Computed values

Hf2N2Te (P-3m1)
functional: HSE06
calculated band gap: 0.00 eV

Rh3PtGe4 (Pm), (001) surface
functional: r2SCAN
surface energy: 1.70 J/m²

YNi2Zn3(11-21) surface (P6/mmm, No. 191), NM calculation
functional: r2SCAN
surface energy: 1.59 J/m²

Mg2ZnTeS2 (Cmc21, No. 36)
functional: r2SCAN
formation energy: -1.23 eV per atom